Simulation summary

Task: estimate the binary-encounter-Bethe (BEB) theory on G0W0 levels//ωB97X-D3(BJ) result for gaseous CoMe(CO)3 (name: tricarbonyl(methyl)cobalt) (remark: not checked against measurements; a ground state's spin is unsure).
Answer: electron-impact total ionization cross section (TICS) at 8 eV 0.0192 Å², electron-impact total ionization cross section (TICS) at 10 eV 0.381 Å², electron-impact total ionization cross section (TICS) at 12 eV 1.00 Å², electron-impact total ionization cross section (TICS) at 15 eV 2.04 Å², electron-impact total ionization cross section (TICS) at 20 eV 4.82 Å² and electron-impact total ionization cross section (TICS) at 30 eV 9.77 Å²

Task: estimate the ωB97M-V//r²SCAN+rVV10 result for HBr on clean amorphous Al2O3 (0.90 intact molecules per nm²) (remark: not checked against measurements; one small patch, and a learned potential made the glass; at best metastable, as a reacted form is lower in r2SCAN+rVV10).
Answer: energy of adsorption, negative when adsorption is favorable -0.59 eV

Q: What does harmonic transition-state theory on r²SCAN+rVV10//rev-vdW-DF2 give for the reaction SiH2I2* → SiH2I* + I* on Si-terminated Mo3Si(110) precovered with 5.9 I per nm² (1.35 nm² cell) (remark: the same calculation in rev-vdW-DF2 missed its lab check on clean surfaces' barriers; any barrier to entering the layer is left out; only an estimate, as no saddle converged)?
A: The decadic logarithm of the reactive sticking coefficient at 300 °C in the absence of blocking by the layer is -18.1.

Task: estimate the rev-vdW-DF2//r²SCAN+rVV10 result for the ligand transfer O* + SO2Cl2 → O-SO2Cl* + Cl*, which hands Cl to a top Y atom (originally bonded to 5 O) on bare bixbyite Y2O3(111) (1.94 nm² cell) (remark: not checked against measurements; the ligand ends on another atom).
Answer: lowest reaction energy found among the sites, separated reactants to product -3.98 eV

Q: What does r2SCAN give for substitutional B on Si sites at the CoSi(001)/TiN(111) interface (B20 CoSi, N-terminated TiN) (1.15 nm² of interface per solute atom, surface cell ratio 6:15, relative rotation 0°, residual TiN strain 1.5% / -2.4%) (remark: this method missed its lab check; an idealized interface, with no sites tried inside the TiN; r2SCAN probably overstates its magnetism; may not be fully relaxed; the host has moments that may be an artifact; the interface was relaxed in a higher electronic state)?
A: The solute-induced change in the work of separation per solute atom in the Rice-Wang model, solute on the CoSi side after fracture (negative = embrittling) is 0.59 eV and the change in interfacial work of separation ΔW_sep per area, solute on the CoSi side after fracture is 0.08 J/m2.

Task: estimate the r2SCAN result for Ir at the Σ17 (530)[001] symmetric tilt grain boundary in bcc Mo (one solute atom per 0.87 nm²) (remark: not checked against measurements).
Answer: ΔE_seg,FS from substitutional bulk Mo, minimum-energy site on either fracture surface, negative if bound -1.12 eV

Task: estimate the rev-vdW-DF2 result for TaH2Cp2 adsorbed on N-terminated ε-TaN(10-11) (remark: an adsorbate's ring lies on the surface, and has nearly left its metal).
Answer: length of the longest C-C bond within the adsorbed species 1.55 angstrom

Task: estimate the binary-encounter-Bethe (BEB) theory on G0W0 levels//ωB97X-D3(BJ) result for gaseous Sn(NMe2)4 (name: tetrakis(dimethylamido)tin (TDMASn)) (remark: not checked against measurements).
Answer: electron-impact total ionization cross section (TICS) at 8 eV 0.0191 Å², electron-impact total ionization cross section (TICS) at 10 eV 1.16 Å², electron-impact total ionization cross section (TICS) at 12 eV 2.70 Å², electron-impact total ionization cross section (TICS) at 15 eV 6.29 Å², electron-impact total ionization cross section (TICS) at 20 eV 14.9 Å² and electron-impact total ionization cross section (TICS) at 30 eV 27.3 Å²